DFT results

Formula, Symmetry, Case, Theory, Remark, Result
9R elemental lithium, -, "monocrystalline with (0001) top facet, current flow in the plane of that facet and normal to [112̄0], zero surface specularity", r2SCAN + a Boltzmann size-effect model, -, electrical resistivity as a 5 nm thin film at 295 K 19.9 μΩ cm; electrical resistivity as a 10 nm thin film at 295 K 14.8 μΩ cm; electrical resistivity as a 20 nm thin film at 295 K 12.0 μΩ cm
a-InGaZnO₄, -, "O atom (neighbours Zn at 1.85 Å (which has 4 O), In at 2.01 Å (5 O), In at 2.08 Å (5 O)), quenched structure 4, no defects, broadening of 1 eV, energy axis shifted so the ZnO peak matches experiment", LAK with a full core hole on r2SCAN geometries, such values missed their lab check; a learned potential made the glass, O K-edge absorption threshold (taken at a cross-section of 0.25 Mb) 531.46 eV; O K-edge XAS centroid (528–548 eV) 538.73 eV; photon energy of the 1st of 3 absorption maxima at the oxygen K edge 534.1 eV; O K-edge XAS peak position (peak 2 of 3) 537.7 eV; O K-edge XAS peak energy E_peak (3rd of 3) 541.7 eV
mono-H-terminated Si(100)-(2×1) (one H bonded to each dimer atom), -, "etch step (*Ge)2(*GeH)SiH + F2(g) → (*Ge)(*GeH)SiHF + *GeF (F2 breaking the Si-Ge back bond; Ge in place of three of the site's Si neighbours), 1.18 nm² surface cell", ωB97M-V//r2SCAN+rVV10, not checked against measurements, reaction energy from the separated reactants to the product -6.34 eV
reaction Ru(cymene)(tmm)(g) + 4 CH3CH2OH(g) → Ru(s) + 4 CH3CHO(g) + 7 C2H4(g), -, "cymene: p-cymene, tmm: trimethylenemethane", rev-vdW-DF2, "this method missed its lab check, putting depositions too far uphill", electronic reaction energy ΔE_r 5.64 eV; reaction Gibbs energy at 200 °C with all gaseous species at partial pressures of 1 bar -0.05 eV; reaction Gibbs energy at 300 °C with all gaseous species at partial pressures of 1 bar -1.07 eV; reaction Gibbs energy at 400 °C with all gaseous species at partial pressures of 1 bar -2.08 eV
densified a-SiO₂, -, "one Cl2 molecule, closest guest–host pair Cl···O at 2.59 Å, in one cell's bottleneck, bounded by a ring of 9 Si plus 9 O and centred 1.96 Å from the nearest atom of the glass without the guest", transition-state theory on r2SCAN+rVV10, "not checked against measurements; the glass is a bond-switching model; for the intact gas, which may also react with the glass; uncertain by an order of magnitude or more; a real film may be far more permeable", decimal logarithm of the permeability P (mol m⁻¹ s⁻¹ Pa⁻¹) of that simulation cell in the dilute-gas limit at 25 °C -60.6; decimal logarithm of the permeability P (mol m⁻¹ s⁻¹ Pa⁻¹) of that simulation cell in the dilute-gas limit at 200 °C -44.3; decimal logarithm of the permeability P (mol m⁻¹ s⁻¹ Pa⁻¹) of that simulation cell in the dilute-gas limit at 400 °C -36.0; decimal logarithm of the permeability P (mol m⁻¹ s⁻¹ Pa⁻¹) of that simulation cell in the dilute-gas limit at 900 °C -27.5
bare Mo(110), -, "ordered monolayer of the carboxylic acid C19H38O2 (R-COOH → RCOO* + ½ H2, R = octadecyl), 4.77 molecules per nm², 1 per cell", rev-vdW-DF2, "not checked against measurements; a carboxylate has bent over, and binds through its carbon too", "average reaction energy per adsorbate (uncoated surface and gas as reference, negative = favourable) -3.66 eV; area-normalized reaction energy with respect to the uncoated substrate and the vapor (negative values favorable) -17.4 eV/nm²"
amorphous Si₃N₄ with 4.3×10¹⁴ cm⁻² NH₂ and 4.3×10¹⁴ cm⁻² NH, -, "SiH3Cl adsorbed, 1.16 nm² supercell", optB88-vdW//r2SCAN+rVV10, not checked against measurements; one patch of a glass that a learned potential made; the slab has a lower form, energy change on adsorption of the intact molecule (negative if bound) -0.89 eV
m-hafnium(IV) oxide, -, "hafnium–oxygen divacancy (V_Hf–V_O), charge -3, spin 1/2, on the O site with 3 Hf at a mean 2.08 Å, about C1 symmetry, nucleus: O with 4 Hf at 2.10 to 2.27 Å, 2.1 Å from the atom with the most spin", DD-PBE0 on HSE06 geometries, -, ¹⁷O Fermi contact term -6.62 MHz; anisotropic ¹⁷O hyperfine coupling constant b (A∥ = a + 2b) -1.77 MHz; Voronoi spin population of the atom 0.013 electrons
gas-phase reaction LaCp2Br → LaCp2 + Br, -, -, a collision-limit estimate on r2SCAN-D4//PBE0-D3(BJ), not checked against measurements, common logarithm of an upper bound on the high-pressure-limit rate constant in s⁻¹ at 200 °C -35.2; common logarithm of an upper bound on the high-pressure-limit rate constant in s⁻¹ at 300 °C -26.4; common logarithm of an upper bound on the high-pressure-limit rate constant in s⁻¹ at 400 °C -20.1
"amorphous multicomponent oxide with In, Ga and Zn cations in a mole ratio of 3:2:1", -, "12 Zn atoms, quenched structure 1, no defects", LAK on r2SCAN geometries, such values missed their lab check; a learned potential made the glass, absolute zinc-67 quadrupolar coupling C_Q averaged over all zinc atoms 21.7 MHz; mean absolute ⁶⁷Zn quadrupolar coupling constant C_Q over the 8 sites coordinated by 4 O atoms 23.6 MHz; mean absolute ⁶⁷Zn quadrupolar coupling constant C_Q over the 4 sites coordinated by 5 O atoms 18.1 MHz
4H-carborundum, -, "P–vacancy defect pair (P_Si–V_Si), 4H polytype, charge -1, spin 1, on the hexagonal site of Si and the quasi-cubic site of Si, about Cs symmetry, nucleus: Si with 4 C at 1.83 to 1.92 Å, 1.83 Å from the atom with the most spin, mean of 2 alike", HSE06, -, Voronoi spin population of the atom 0.016 electrons; integrated s spin density inside the atomic PAW sphere -0.003 electrons; PAW-sphere p spin population of the atom -0.004 electrons; atomic d spin population ρ_d (PAW sphere) 0.011 electrons
CH₃NC(CH₃)(O)NCH₃* → Me-amd* + O* on the Cu(111) surface, -, "Me-amd: N,N'-dimethylacetamidinate", r2SCAN+rVV10//rev-vdW-DF2, the same calculation in rev-vdW-DF2 missed its lab check, "E_TS − E_IS, with the adsorbed reactant as initial state 0.14 eV"
one nitrogen atom incorporated on the silicon sublattice of NiSi at 4.9 Å below the Ni/Si-terminated (111) face, -, c > a > b cell setting, r2SCAN+rVV10 on rescaled rev-vdW-DF2 geometries, the same calculation in rev-vdW-DF2 missed its lab check on pure metals, "N-on-Si defect formation energy E_f (chemical potentials: gas-phase NH₃ − 3/2 H₂ for N, elemental solid for Si) 4.04 eV"
gaseous SbHBr2⁺, -, "doublet, rearranged, cation of: dibromohydridoantimony", ωB97X-D3(BJ), -, Sb–H separation 3.239 Å; Sb-Br distance (min.) 2.401 Å
OH-terminated amorphous Al₂O₃ (7.2 OH nm⁻²), -, "reaction [C4H7O2]* + MoCl5 → Cl* + [C4H7O2]MoCl4* at a full inhibitor layer of butanoic acid (bound by nPrCOOH + OH* → C4H7O2* + H2O; 4.5 per nm²), cell footprint 1.11 nm², gas pressure set to 10 Pa", transition-state theory on rev-vdW-DF2//r2SCAN+rVV10, "not checked against measurements; from a constrained structure, not a true saddle; in the adsorbed product the ligand only bridges to the surface; one patch of a glass that a learned potential made; the constraint may raise the top; the slab has a lower form; with estimated vibrations", log10(k_−1/s⁻¹) for the reverse step at 400 °C 6.2
TiPdSi, Pnma, "r2SCAN structure, axes b < a < c", HSE06, -, "resistivity–mean free path product for transport along a, constant-λ approximation 186 ×10⁻¹⁶ Ω m²; resistivity–mean free path product for transport along b, constant-λ approximation 101 ×10⁻¹⁶ Ω m²; c-axis ρ₀λ figure of merit in the constant-mean-free-path approximation 137 ×10⁻¹⁶ Ω m²; ρ_0λ from the directionally averaged conductivity in the constant-mean-free-path approximation 133 ×10⁻¹⁶ Ω m²"
"ZrO₂(1̄11) in the monoclinic phase, hydroxylated with 4.5 bridge-site OH per nm²", -, "etch step *Zr + *OH + HF(g) → *Zr-F + H2O(g) (HF turning OH into H2O), 1.33 nm² surface cell", rev-vdW-DF2//r2SCAN+rVV10, not checked against measurements, "adsorption energy E_ads prior to reaction, with negative values for exothermic adsorption -0.85 eV; reaction energy from the separated reactants to the separated products -0.51 eV; energy of the adsorbed product state with respect to the separated reactants -1.61 eV; desorption energy of the product molecule 1.11 eV"
polar orthorhombic (Pca21) HfO2 with La on 6.25% of the cation sites and compensating vacancies on 1.56% of the O sites, -, "(111) film at -3% biaxial strain, one quasi-random Hf30La2O63 cell, single domain, axis 1 the long one and 3 along the polarization as counted from fluorite", r2SCAN+rVV10, not checked against measurements, elastic modulus C11 419 GPa; elastic modulus C22 388 GPa; elastic modulus C33 393 GPa; elastic modulus C23 135 GPa; elastic modulus C13 143 GPa; elastic modulus C12 172 GPa
rutile germanium(IV) oxide, -, "As substituting for Ge, charge state +1", r2SCAN, -, interatomic separation r(As-O) for the 4 O atoms closest to As 1.84 Å; As–O stretching force constant for the 4 nearest O neighbors 8.5 eV/Å²; As–O distance (5th to 6th nearest O atoms) 1.86 Å; radial spring constant between arsenic and the 5th to 6th closest oxygen atoms 5.3 eV/Å²
bare TiN(100) surface, -, "recoil ejection of N from the surface, kick 25° from the outward normal at a random open azimuth to the N atom, which has 5 N-Ti bonds to the surface and is outermost, 0.71 nm² cell at 0 K, one trajectory after a recoil of 11.89 eV", r2SCAN molecular dynamics, -, E_⊥(N) at t = 53.1 fs 0.91 eV; E_⊥(N) at t = 69.18 fs 0.73 eV
"amorphous multicomponent oxide with In, Ga and Zn cations in a mole ratio of 5:1:6", -, "In atom (neighbours O at 2.12, 2.14, 2.16, 2.16 and 2.22 Å; nearest metal Zn at 3.05 Å; 2.89 Å from the defect) at interstitial H (charge +1; as a hydroxyl; nearest metals Zn at 2.6 Å, Ga at 2.7 Å, Zn at 2.8 Å, Zn at 2.8 Å and In at 2.9 Å)", HSE06 on r2SCAN geometries, "such values missed their lab check, which had only other elements; a learned potential made the glass", QCC C_Q for In-115 258 MHz; EFG tensor asymmetry 0.72
hfac ligand transfer from SiHOC(CF₃)(CHC(CF₃)(O))* to the Rh(211) surface to give SiH*, -, hfac: hexafluoroacetylacetonate, rev-vdW-DF2, "a lower path, on which other bonds change too, may exist; the saddle is mainly another motion than the bond's breaking", r(O···Si) of the scissile bond in the transition structure 1.77 Å; magnitude of the TS imaginary frequency with the slab atoms held fixed 35 cm⁻¹; net Bader charge of the adsorbate at the transition state -0.46 e; ΔE_ZPE‡ for the forward reaction -0.09 eV
Cl on O's site in amorphous In-Ga-Zn oxide (In:Ga:Zn = 1:3:2), -, "charge -1, as a chloride ion, with two electrons trapped near it, with Cl bonded to Ga at 2.24 Å, In at 2.69 Å", r2SCAN, a learned potential made the glass, "highest local vibrational mode frequency of the defect (harmonic, frozen host) 307 cm⁻¹; Bader partial charge on that chlorine -0.64 e"
an isolated pair of neutral Ne and Re atoms, -, "lowest electronic state found, relative to the separate atoms", scalar-relativistic ωB97M-V, "not checked against measurements; lacks spin-orbit coupling, which matters here", V(r = 0.9 Å) 125.1 eV; V(r = 1 Å) 80.55 eV; V(r = 1.1 Å) 52.47 eV; V(r = 1.2 Å) 34.55 eV; V(r = 1.3 Å) 22.50 eV; V(r = 1.4 Å) 14.85 eV
an O vacancy in amorphous In-Ga-Zn oxide (In:Ga:Zn = 4:2:3), -, 168-atom sample no. 4, DD-PBE0 + transition-state theory with r2SCAN prefactors, a learned potential made the glass; not checked against measurements, "common logarithm of the defect's diffusion coefficient in cm² s⁻¹, charge state +2, 100 °C -18.7; common logarithm of the defect's diffusion coefficient in cm² s⁻¹, charge state +2, 200 °C -15.2; common logarithm of the defect's diffusion coefficient in cm² s⁻¹, charge state +2, 300 °C -12.9; common logarithm of the defect's diffusion coefficient in cm² s⁻¹, charge state +2, 400 °C -11.3"